Computed values

With hybrid DFT (HSE06), we obtain for C on Ga's site with added H near the interface of Al2O3 on GaN(0001) (3.3 Å from the Al2O3/Ga-face GaN(0001) interface (interface 1), on the GaN side) (remark: one site in one model; the passivant doesn't stay bonded at the defect; not checked against measurements) an energy required to remove the H atom to a free neutral atom at fixed defect charge +2 of 4.43 eV, an energy required to remove the H atom to a free neutral atom at fixed defect charge +1 of 2.65 eV and an energy gain on capture of a neutral H atom from vacuum (Fermi level at the centre of the GaN gap, positive if exothermic) of 3.25 eV.
Calculations on a Lu–W defect pair (Lu_Hf–W_Hf) in monoclinic HfO2 (charge +1, atom: O with 1 W at 1.86 Å, 1 Hf at 2.19 Å and 1 Lu at 2.35 Å, 1.9 Å from the defect) with r2SCAN ΔSCF (remark: such values missed their lab check) yield a ΔEB(O 1s) relative to the same site in the perfect lattice of 0.85 eV, an O 1s core-level binding energy shift relative to the average over O sites in the perfect crystal of 0.60 eV, an initial-state contribution to the O 1s core-level shift relative to the same site in the perfect crystal of 1.27 eV and a final-state relaxation contribution to the O 1s BE shift from the perfect-lattice value at the same site of -0.42 eV.
Calculations on the aqueous oxidation of the Si-H bond of SiH(OH)2-H by HO2⁻ (3 further explicit waters, etchant at 1 mol/L, multistep oxidation) with ωB97M-V/SMD//B3LYP-D4 (remark: this method missed its lab check) yield an electronic complexation energy (reactant complex minus separated reactants) of -68.1 kJ mol⁻¹, an electronic energy of the first transition state (Si-O bond formation) relative to the separated reactants of -42.9 kJ mol⁻¹, an electronic energy of the intermediate (IM, adduct) relative to the separated-reactant asymptote of -67.6 kJ mol⁻¹ and an Eel(product complex) − Eel(separated reactants) of -525.9 kJ mol⁻¹.
Calculations on a short-circuited TaN(111)/Hf0.5Zr0.5O2(001)/TaN(111) capacitor with a polar Pca2_1 film and Ta-terminated electrodes (8 cation planes thick, ordered alloy, rock-salt TaN strained to fit the film, abrupt single-domain model, polarization counted from cubic fluorite, with 1/2 O removed and 1/2 N added for each outermost cation at its top interface, polarized away from the top interface) with PBEsol on r2SCAN+rVV10 geometries (remark: not checked against measurements; an electrode reconstructed; an electrode reconstructed in the reference capacitor; includes any change in the interface's reconstruction) yield an energy change from the stoichiometric interface (relative to O2 and N2 at 0 K, uncorrected) of 0.78 eV per O replaced.
With HSE06 ΔSCF on r2SCAN+rVV10 geometries, we obtain for a Cl atom (bonded to Hf; one of 2 alike) of intact adsorbed HfCl4 on hydroxylated α-Al2O3(0001), with 5.1 terminal OH and 5.1 bridging OH per nm² (coverage 0.73 per nm²) (remark: its lab check passed, but had no case like this; a bond of the surface opens) a Cl 2p3/2 BE (vs. E_vac of the adsorbate-free surface, one-point calibration to experiment) of 204.60 eV.
With r2SCAN+rVV10 with HSE06 band edges, we obtain for an interstitial Pd atom (Pd_i) in cristobalite-like GeSe2 (space group I-42d) (remark: a lower state may be missing; a charge may not be stable; a further charge may be stable) a max. stable charge state q of 2 e.
Calculations on the band of the symmetric C-H stretch of CH3 bonded to Al (one mode per cell) at the reacting site before the step Cl* + AlMe2* → AlMe2Cl (earlier: AlMe2Cl monomer dissociates at its bond to Cl) on adsorbate-free Rh(111) (A_cell = 1.0 nm²) with DFT-PBEsol yield a bond length averaged over the stretching bonds of 1.103 angstrom.
Calculations on a C–Zn defect pair (C_O–Zn_In) in cubic In2O3 (charge state +3, at the In site coordinated by 6 O at 2.13–2.23 Å) with DFT (r2SCAN) (remark: such values missed their lab check) yield an initial-state O 1s BE shift vs. pristine bulk (one atom, 3.5 Å from defect center) of 1.53 eV and an initial-state O 1s BE shift vs. pristine bulk (one atom, 4.1 Å from defect center) of 0.77 eV.
Calculations on the cleavage of the Si-H bond of SiH(CH3)2-H (a cluster model of hydrogen-rich SiC or SiCO) by OH⁻ in aqueous solution (microsolvated by 3 extra waters, 1 mol/L etchant, associative route) with r2SCAN-D4/SMD//B3LYP-D4 (remark: this method missed its lab check; in ωB97M-V/SMD it lies below a neighboring minimum, so is no barrier from that side) yield a ΔG‡ for H transfer via TS3 measured from the separated reactants at 25 °C of 22.9 kJ mol⁻¹.
Calculations on the second intermediate in the aqueous cleavage of the Si-O bond of Si(CH3)(OH)2-OSi(OH)3 (a cluster model of a low-k organosilicate) by H3PO4 with H3O⁺ (3 further explicit waters, etchant at 1 mol/L, its parts already together, associative path; at this point: adduct) with B3LYP-D4/C-PCM yield a Si–O(leaving group) distance of 1.939 angstrom.
Calculations on a suspended (111)-oriented film, 1.19 nm in thickness, of Au (space group Fm-3m) (5 atomic layers thick, top surface covered by an ordered chlorine overlayer at 6.8 atoms nm⁻², T = 300 K, current ∥ [10-1]) with DFT (r2SCAN) (remark: not checked against measurements; the adsorbed atoms are so close that they probably repel and overlap) yield a Sharvin conductance per unit width with EF shifted by -0.2 eV of 9.89 G₀/nm, a Sharvin conductance per unit width with EF shifted by -0.1 eV of 10.2 G₀/nm, a Sharvin conductance per unit width with EF shifted by +0.1 eV of 10.3 G₀/nm and a Sharvin conductance per unit width with EF shifted by +0.2 eV of 9.77 G₀/nm.
With DFT (LDA), we obtain for a rocksalt MgO/BeO (111) superlattice ((m, n) = (4, 2) cation planes, stress σ = 0, SG P21/m, pc axes a ≤ b ≤ c) (remark: not checked against measurements) an a-axis lattice constant of 3.954 angstrom, a unit-cell edge length b of 3.954 angstrom, a unit cell parameter c of 4.382 angstrom, a unit-cell volume per formula unit (V/Z) of 17.12 Å^3 and a maximum deviation of the cell angles from 90° of 2.3 °.
Calculations on a Ge–Ta defect pair (Ge_Zr–Ta_Zr) in baddeleyite (ZrO2) (charge 0, spin 1/2, about C1 symmetry, nucleus: O with 3 Zr at 2.09 to 2.18 Å, 2.54 Å from the atom with the most spin) with r2SCAN on HSE06 geometries (remark: this charge is never the stable one; in a test radical the isotropic part was over 25% off the all-electron value) yield a ¹⁷O isotropic hyperfine coupling constant of -39.0 MHz and an electron–nuclear dipolar coupling constant T for ¹⁷O (A∥ = A_iso + 2T) of -5.60 MHz.
Calculations on a Si atom (bonded to 4 O) of intact adsorbed Si(OEt)4 on dried a-SiO2 with strained, exposed Si atoms and 1.4 free OH groups per nm² (adsorbed at an areal density of 0.69/nm²) with r2SCAN ΔSCF on r2SCAN+rVV10 geometries (remark: not checked against measurements; one small patch, and a learned potential made the glass; the surface is metastable, as it has a lower form; at best metastable, as a reacted form is lower) yield a core-level Si 2p3/2 binding-energy shift (relative to Si bonded to 4 O in gaseous Si(OEt)4) of 1.50 eV, an initial-state part of the Si 2p3/2 shift (relative to Si bonded to 4 O in gaseous Si(OEt)4) of 2.17 eV and a final-state (screening) part of the Si 2p3/2 shift (relative to Si bonded to 4 O in gaseous Si(OEt)4) of -0.67 eV.
With r2SCAN on r2SCAN+rVV10 geometries, we obtain for an isolated slab with 6 metal-atom layers built from bulk P21/c Hf0.5Zr0.5O2 in the (-111) orientation (Hf and Zr in alternate planes, bare, 1 Zn on Hf sites and 1 O vacancy per 44 Å² cell, dopants in the second cation layer) (remark: not checked against measurements) a solution energy, taking up wurtzite ZnO and giving off monoclinic HfO2 of 1.718 eV per Zn and a ΔE_vac(doped) − ΔE_vac(undoped) with ΔE_vac taken as dopant-side face minus far face of -0.06 eV.
Calculations on a C–H defect pair (C_Si–H_i) in zinc-blende SiGe (atomically ordered alloy, net magnetization 1 μB/cell (q = 0), 0 μB/cell (q = -1), metastable structure at q = -1) with DFT (r2SCAN) (remark: the same atoms are lower as another defect; such values missed their lab check) yield an emission linewidth at 0 K for hole capture by the -1 charge state of 0.13 eV.
With DFT (r2SCAN), we obtain for interstitial Nb in MoSi2 (space group I4/mmm) (remark: not checked against measurements; may not be converged with the cell's size; it pushes an atom of Mo off its site) an E_sol(Nb) vs. bulk Nb of 7.17 eV.
With harmonic transition-state theory on optB88-vdW//rev-vdW-DF2, we obtain for the reaction HCN* → CH* + N* on Al-terminated D023-ZrAl3(110) (remark: the same calculation in rev-vdW-DF2 missed its lab check on barriers) a log10 of the rate constant of the forward reaction in s⁻¹ at 200 °C of 7.8, a log10 of the rate constant of the forward reaction in s⁻¹ at 300 °C of 8.8, a log10 of the rate constant of the forward reaction in s⁻¹ at 400 °C of 9.4, a 300 °C reverse rate constant per site at unit coverages, log10(k/s⁻¹) of -0.9 and a log10 of the reactive sticking probability at 300 °C of 0.0.
With HSE06 on r2SCAN geometries, we obtain for an O atom (bonded to 2 In, 1 Ga and 1 Zn; 3.10 Å from the defect) at interstitial H (charge +1; as a hydroxyl; nearest metals Ga at 2.5 Å, In at 2.6 Å, In at 2.7 Å, In at 2.8 Å and In at 2.8 Å) in amorphous InGaZnO_x (In/Ga/Zn molar ratio 3/2/1) (remark: such values missed their lab check; a learned potential made the glass) a ¹⁷O quadrupolar coupling constant C_Q of 2.54 MHz.
Calculations on the gas-phase dissociative electron attachment e⁻ + Cr(CO)5(NCMe) → Cr(CO)4(NCMe)⁻ (rearranged) + CO (NCMe: acetonitrile) with B2GP-PLYP-D3(BJ)//ωB97X-D3(BJ) (remark: not checked against measurements; the double hybrid and the other functionals disagree; spin-contaminated) yield a 0 K thermochemical threshold energy of 0.97 eV.
With DD-PBE0, we obtain for interstitial H in amorphous In-Ga-Zn oxide (In:Ga:Zn = 5:1:6) (162-atom sample no. 6, Fermi level at the conduction band minimum, against ½H2) (remark: a learned potential made the glass; not checked against measurements) a formation energy E^f[X^q] of the lowest-energy site, q = +1 of -0.72 eV.
With PBEsol + Kubo-Greenwood, we obtain for O atoms randomly occupying interstitial sites in Mo3Si (space group Pm-3n) (c = 6.2/100 per lattice site, no phonons, direction-averaged) (remark: not checked against measurements; the interstitials may not be on their most stable site; another site could change it twofold or more; not fully relaxed) an electrical resistivity in the T → 0 limit of 71.0 micro-ohm cm and a ρ_res/c (c = defect concentration) of 11 μΩ cm per % of sites.
Calculations on perovskite-type SrTiO3 in which bismuth replaces 1 of the strontium atoms and scandium replaces 1 of the titanium atoms in 8 formula units (one quasi-random cell, stress-free, space group R3, pseudocubic axes a ≤ b ≤ c) with PBEsol on r2SCAN+rVV10 geometries (remark: not checked against measurements) yield a mean Born effective charge Z*aa of Ti of 6.34 e, a mean Born effective charge Z*bb of Ti of 6.34 e, an average Born effective charge of Ti along the c axis of 6.34 e, a mean Born effective charge Z*aa of Sc of 4.66 e, a mean Born effective charge Z*bb of Sc of 4.66 e and an average Born effective charge of Sc along the c axis of 4.66 e.
With r2SCAN+rVV10, we obtain for polar orthorhombic (Pca21) Hf0.25Zr0.75O2 with La on 6.25% of the cation sites and compensating vacancies on 1.56% of the O sites (relaxed lattice parameters and positions (zero stress), one Zr23Hf7La2O63 SQS, no configurational averaging) a mass per unit volume of 6.995 g/cm3 and an effective polar phonon frequency of 294 cm⁻¹.
With DFT-PBEsol, we obtain for randomly placed Sb atoms on Cu sites in Cu (space group Fm-3m) (12.0 per 100 lattice sites) (remark: the lattice partly rebuilt itself on relaxing; a cell changed shape, which a film might not allow) a smallest nearest-neighbour separation between antimony atoms of 2.90 angstrom, a smallest separation between any antimony atom and its nearest copper neighbour of 2.44 angstrom and a smallest nearest-neighbour separation between copper atoms of 2.33 angstrom.
With r2SCAN+rVV10, we obtain for the band of the umbrella of CH3 bonded to N (mixed with the antisymmetric deformation of CH3 bonded to N; 7 modes per cell) at the reacting site after the step Ti(NMe2)4 → Ti(NMe2)3* + NMe2* on adsorbate-free Ru(0001) (A_cell = 1.0 nm²) (remark: such values missed their lab check in r2SCAN+rVV10; the product may have lower forms) an intensity-weighted mean harmonic frequency of 1432 cm⁻¹ and a harmonic frequency of the deuterated isotopologue (D replacing H) of 1080 cm⁻¹.
Calculations on the etch step (*Ge)2(*GeH)Ge(SH) + HCl(g) → (*Ge)(*GeH)GeCl(SH) + *GeH (HCl breaking the Ge-Ge back bond) on Ge(100)-(2×1) with one SH and one H on each dimer, all SH on the same side of the dimer row (the site Ge atom begins bonded to S at 2.26 Å and to Ge at 2.45, 2.46, 2.50 Å, 1.28 nm² lateral cell) with RPBE//r2SCAN+rVV10 (remark: not checked against measurements) yield an adsorption energy before reaction (negative if bound) of 0.19 eV, a ΔE from the separated reactants to the product of 0.93 eV and a reaction energy relative to the separated reactants, at the most favorable site found of 0.87 eV.
With RPBE, we obtain for a vacant Nb site on the (11-20) surface of C40-phase NbSi2 with mixed Nb/Si termination (unreconstructed surface, lowest-energy termination) (remark: the same calculation in r2SCAN missed its lab check on pure metals' adatoms; a lower path may exist; may not be converged with the cell's size; this ideal face wouldn't be stable in equilibrium) an Em (∥ [001]) of 3.47 eV, an E_f + Em, diffusion ∥ [001], stoichiometric, 300 °C of 3.78 eV, a barrier height for migration crosswise to [001] of 2.08 eV and an effective diffusion barrier across [001], formation energy plus migration barrier, stoichiometric crystal at 300 °C of 2.39 eV.
Calculations on the band of the O-H stretch of weakly hydrogen-bonded OH bonded to Al (the lower in wavenumber of 2 such; 6 modes per cell) on AlN(0001) with Al on-top site coverages θ(OH) = 0.75 and θ(H2O) = 0.25 (A_cell = 1.0 nm²) with DFT-PBEsol (remark: the slab has an unscreened polarization field) yield a bond length averaged over the stretching bonds of 0.980 angstrom.
With DFT-PBEsol, we obtain for perovskite-type BaTiO3 with 2 Ba replaced by K and 1 O removed, per 8 formula units (minimum-energy configuration among those sampled, fully optimized, Cm symmetry, a ≤ b ≤ c in pseudocubic notation) (remark: the same calculation in r2SCAN+rVV10 missed its lab check; the cell is polar, so this may be a frozen ferroelectric's response) a frequency of the a-polarised soft phonon of 172 cm⁻¹, a polar soft-mode frequency ωSM along b of 172 cm⁻¹, a soft-mode frequency along the c axis of 163 cm⁻¹, a fraction of the a-axis ionic permittivity due to the soft mode of 0.12, a soft-mode fraction of the ionic dielectric constant along b of 0.12 and a proportion of the ionic dielectric response along c arising from the soft phonon of 0.11.
With LAK on r2SCAN geometries, we obtain for InAlP2 (P-4m2) with Si on 12.5% of the In sites (1.4×10²¹ cm⁻³) (ordered alloy, periodic array of neutral dopants, at the undoped r2SCAN lattice, no spin-orbit coupling) (remark: the same calculation in HSE06 missed its lab check) a computed change in the gap between the host-like VBM and CBM on doping of -0.090 eV.
With ωB97X-D3(BJ), we obtain for the gas-phase conversion of SiH(CH3)2(NH2) to SiH(CH3)(NH2)2 via protonolysis by NH3 with release of CH4 an entropy change of the reaction at 298 K and 1 bar of -4.6 J/(mol K) and a reaction zero-point energy change ΔE_ZPE of -0.2 kJ mol⁻¹.